Calculated properties

Crystal, System, Method, Remark, Result
amorphous HfO₂ with 6.7×10¹⁴ OH/cm², "reaction O-H* + HfCl4 → O-HfCl3* + HCl at a full inhibitor layer of aniline (bound by aniline + OH* → C6H6N* + H2O; 4.2 per nm²), less one molecule per cell,, 1.19 nm² cell, gas at 10 Pa", transition-state theory on rev-vdW-DF2//r2SCAN+rVV10, "not checked against measurements; from a constrained structure, not a true saddle; one patch of a glass that a learned potential made; the top may be a constrained point on the way into the layer; with estimated vibrations", "activation energy of the reaction from the adsorbed state, from the local Arrhenius slope at 250 °C 0.39 eV; log10 of the forward rate constant from the adsorbed state (s⁻¹) at 250 °C 9.7; log10 of the probability of reaction per gas-surface collision at 250 °C -4.4"
β-Si₃N₄(0001) slab carrying 6.0 OH and 6.0 NH surface groups per nm², "reaction O-H* + MoO2Cl2 → O-MoO2Cl* + HCl at a full inhibitor layer of (dimethylamino)trimethylsilane (bound by SiMe3(NMe2) + H* → SiC3H9* + C2H7N; 2.0 per nm²), 1.50 nm² cell, gas at 10 Pa", transition-state theory on r2SCAN+rVV10, "not checked against measurements; from a constrained structure, not a true saddle; the slab has a lower form; with estimated vibrations", "activation energy of the reaction from the adsorbed state, from the local Arrhenius slope at 400 °C 1.08 eV; log10(ν / s⁻¹) of the reaction out of the adsorbed state at 400 °C 12.4; log10 of the forward rate constant from the adsorbed state (s⁻¹) at 400 °C 4.3; log10 of the probability of reaction per gas-surface collision at 400 °C -10.2"
amorphous SiO2 with 4.1 OH per nm², "reaction O-H* + MoO2Br2 → O-MoO2Br* + HBr at a full inhibitor layer of acetic acid (bound by AcOH + OH* → C2H3O2* + H2O; 3.4 per nm²), less one molecule per cell,, 1.45 nm² cell, gas at 10 Pa", transition-state theory on rev-vdW-DF2//r2SCAN+rVV10, not checked against measurements; one patch of a glass that a learned potential made; the slab has a lower form; with estimated vibrations, "activation energy of the reaction from the adsorbed state, from the local Arrhenius slope at 400 °C 0.84 eV; log10 of the forward rate constant from the adsorbed state (s⁻¹) at 400 °C 6.9; decadic logarithm of the reverse reaction rate constant, k in s⁻¹, at 400 °C 9.6; Arrhenius activation energy for desorption of the gaseous product at 400 °C 0.24 eV; log10 k in s⁻¹ for the product desorption step at 400 °C 12.9; log10 of the probability of reaction per gas-surface collision at 400 °C -6.1"
clean (100) surface of TiN, "reaction Ru(C6H6)(chd) → Ru(chd)* + C6H6* (Ru(C6H6)(chd) = (benzene)(1,3-cyclohexadiene)ruthenium) at a full inhibitor layer of bis(dimethylamino)dimethylsilane (bound by SiMe2(NMe2)2 → SiC4H12N* + C2H6N*; 1.1 per nm²), less one molecule per cell,, 1.78 nm² cell, gas at 10 Pa", transition-state theory on optB88-vdW//r2SCAN+rVV10, "not checked against measurements; from a constrained structure, not a true saddle; with estimated vibrations", "activation energy of the reaction from the adsorbed state, from the local Arrhenius slope at 250 °C 0.44 eV; log10 of the forward rate constant from the adsorbed state (s⁻¹) at 250 °C 8.8; decadic logarithm of the reverse reaction rate constant, k in s⁻¹, at 250 °C -2.5; log10 of the probability of reaction per gas-surface collision at 250 °C -0.4"
amorphous Al₂O₃ with 7.2×10¹⁴ OH/cm², "reaction O-H* + MoCl5 → O-MoCl4* + HCl at a full inhibitor layer of benzotriazole (bound by benzotriazole + OH* → C6H4N3* + H2O; 3.6 per nm²), less one molecule per cell,, 1.11 nm² cell, gas at 10 Pa", transition-state theory on HSE06-D3(BJ)//r2SCAN+rVV10, "not checked against measurements; from a constrained structure, not a true saddle; one patch of a glass that a learned potential made; the slab has a lower form; the true top may be higher; with estimated vibrations", "activation energy of the reaction from the adsorbed state, from the local Arrhenius slope at 400 °C 1.07 eV; log10 of the forward rate constant from the adsorbed state (s⁻¹) at 400 °C 4.6; log10 of the probability of reaction per gas-surface collision at 400 °C -3.1"
hydroxylated m-ZrO₂(1̄11) slab carrying 4.5 bridging OH per nm², "reaction C4H9O2* + H2 → C4H10O2 + H* at a full inhibitor layer of butanal (bound by butanal + H* → C4H9O*; 3.0 per nm²), 1.33 nm² cell, gas at 10 Pa", transition-state theory on optB88-vdW//r2SCAN+rVV10, r2SCAN+rVV10 missed its lab check on layers' densities and losses; the reference surface relaxed to a lower form, "activation energy of the reaction from the adsorbed state, from the local Arrhenius slope at 250 °C 1.36 eV; log10 of the forward rate constant from the adsorbed state (s⁻¹) at 250 °C -2.3; decadic logarithm of the reverse reaction rate constant, k in s⁻¹, at 250 °C 11.7; Arrhenius activation energy for desorption of the gaseous product at 250 °C 1.61 eV; log10 k in s⁻¹ for the product desorption step at 250 °C 2.9; log10 of the probability of reaction per gas-surface collision at 250 °C -24.1"
bare Cu(111), "reaction C2H3O2* + H2 → AcOH + H* at a full inhibitor layer of acetic acid (bound by AcOH → C2H3O2* + ½ H2; 6.7 per nm²), 1.48 nm² cell, gas at 10 Pa", transition-state theory on rev-vdW-DF2//r2SCAN+rVV10, r2SCAN+rVV10 missed its lab check on layers' densities and losses; a higher saddle may lie on the way; other bonds change too, "activation energy of the reaction from the adsorbed state, from the local Arrhenius slope at 250 °C 0.70 eV; log10 of the forward rate constant from the adsorbed state (s⁻¹) at 250 °C 4.9; decadic logarithm of the reverse reaction rate constant, k in s⁻¹, at 250 °C 8.0; log10 of the probability of reaction per gas-surface collision at 250 °C -10.0"
"bare Ge(100), with buckled dimers (p(2×2))", "reaction GeCl4 → GeCl3* + Cl*, 1.28 nm² cell, gas at 10 Pa", transition-state theory on rev-vdW-DF2//r2SCAN+rVV10, this method missed its lab check on sticking probabilities; a lower path may exist, "activation energy of the reaction from the adsorbed state, from the local Arrhenius slope at 250 °C 0.20 eV; log10 of the forward rate constant from the adsorbed state (s⁻¹) at 250 °C 10.2; decadic logarithm of the reverse reaction rate constant, k in s⁻¹, at 250 °C -8.0; log10 of the probability of reaction per gas-surface collision at 250 °C -2.5"
amorphous InGaZnO₄ with 6.9×10¹⁴ OH/cm², "reaction O-[C3H9Si]* + MoO2Cl2 → O-MoO2Cl* + [C3H9Si]Cl at a full inhibitor layer of (dimethylamino)trimethylsilane (bound by SiMe3(NMe2) + H* → SiC3H9* + C2H7N; 3.4 per nm²), 1.16 nm² cell, gas at 10 Pa", transition-state theory on optB88-vdW//r2SCAN+rVV10, not checked against measurements; one patch of a glass that a learned potential made; the slab has a lower form; with estimated vibrations, "activation energy of the reaction from the adsorbed state, from the local Arrhenius slope at 400 °C 2.07 eV; log10 of the forward rate constant from the adsorbed state (s⁻¹) at 400 °C -5.2; decadic logarithm of the reverse reaction rate constant, k in s⁻¹, at 400 °C 10.2; log10 of the probability of reaction per gas-surface collision at 400 °C -19.7"
bare Ru(0001), "reaction [C2H5O]* + MoO2Cl2 → Cl* + [C2H5O]MoO2Cl at a full inhibitor layer of ethanol (bound by EtOH → C2H5O* + ½ H2; 5.7 per nm²), 1.57 nm² cell, gas at 10 Pa", transition-state theory on rev-vdW-DF2//r2SCAN+rVV10, "not checked against measurements; a higher saddle may lie on the way; a lower path may exist; from a constrained structure, not a true saddle; the adsorbed precursor is ionized, so this holds only at about one per cell; the top may be a constrained point on the way into the layer; with estimated vibrations", "activation energy of the reaction from the adsorbed state, from the local Arrhenius slope at 400 °C 0.68 eV; log10 of the forward rate constant from the adsorbed state (s⁻¹) at 400 °C 7.1"
bare Mo(110), "reaction C4H4N* + H2 → pyrrole + H* at a full inhibitor layer of pyrrole (bound by pyrrole → C4H4N* + ½ H2; 4.6 per nm²), 1.54 nm² cell, gas at 10 Pa", transition-state theory on optB88-vdW//r2SCAN+rVV10, r2SCAN+rVV10 missed its lab check on layers' densities and losses; a higher saddle may lie on the way, "activation energy of the reaction from the adsorbed state, from the local Arrhenius slope at 250 °C 0.75 eV; log10 of the forward rate constant from the adsorbed state (s⁻¹) at 250 °C 3.7; decadic logarithm of the reverse reaction rate constant, k in s⁻¹, at 250 °C 3.2; log10 of the probability of reaction per gas-surface collision at 250 °C -9.0"
bare tungsten(110), "reaction Zr(NMe2)4 → C8H23N4Zr* + H* (by C-H scission; Zr(NMe2)4 = tetrakis(dimethylamido)zirconium) at a full inhibitor layer of acetic acid (bound by AcOH → C2H3O2* + ½ H2; 7.4 per nm²), 1.48 nm² cell, gas at 10 Pa", transition-state theory on optB88-vdW//r2SCAN+rVV10, "not checked against measurements; the inhibitors move aside, over an unknown barrier; with estimated vibrations", "activation energy of the reaction from the adsorbed state, from the local Arrhenius slope at 250 °C 2.62 eV; log10 of the forward rate constant from the adsorbed state (s⁻¹) at 250 °C -17.2; decadic logarithm of the reverse reaction rate constant, k in s⁻¹, at 250 °C 1.4; log10 of the probability of reaction per gas-surface collision at 250 °C -29.8"
"GaN(0001), with OH on three in four of the top Ga atoms and H2O on the rest", "reaction OH* + BuSH → SBu* + H2O (BuSH = butanethiol), 1.05 nm² cell, gas at 10 Pa", transition-state theory on rev-vdW-DF2//r2SCAN+rVV10, this method missed its lab check on sticking probabilities; a lower path may exist; other bonds change too; the polar slab has an unscreened field; the slab has a lower form, "activation energy of the reaction from the adsorbed state, from the local Arrhenius slope at 250 °C 1.05 eV; log10 of the forward rate constant from the adsorbed state (s⁻¹) at 250 °C 0.4; decadic logarithm of the reverse reaction rate constant, k in s⁻¹, at 250 °C 2.0; log10 of the probability of reaction per gas-surface collision at 250 °C -12.4"
fully H-covered 4H-SiC(0001) with one adatom on each top Si site, "reaction Si-H* + MoO2Cl2 → Si-(MoO2Cl2·H)*, 0.98 nm² cell, gas at 10 Pa", transition-state theory on ωB97M-V//r2SCAN+rVV10, r2SCAN+rVV10 missed its lab check on sticking probabilities; on the hexagonally stacked one of this polytype's two terraces, "activation energy of the reaction from the adsorbed state, from the local Arrhenius slope at 250 °C 1.18 eV; log10 of the forward rate constant from the adsorbed state (s⁻¹) at 250 °C 0.2; decadic logarithm of the reverse reaction rate constant, k in s⁻¹, at 250 °C -4.0; log10 of the forward rate per site in s⁻¹ at 250 °C, ignoring the reverse reaction -9.4"
2×1-reconstructed Si(100) with both atoms of each dimer terminated by one H apiece, "reaction SiH4 → SiH3* + H* (opening one of the surface's Si-Si bonds), 1.18 nm² cell, gas at 10 Pa", transition-state theory on ωB97M-V//r2SCAN+rVV10, r2SCAN+rVV10 missed its lab check on sticking probabilities, "activation energy of the reaction from the adsorbed state, from the local Arrhenius slope at 250 °C 2.44 eV; log10 of the forward rate constant from the adsorbed state (s⁻¹) at 250 °C -11.3; decadic logarithm of the reverse reaction rate constant, k in s⁻¹, at 250 °C -10.7; log10 of the probability of reaction per gas-surface collision at 250 °C -23.7"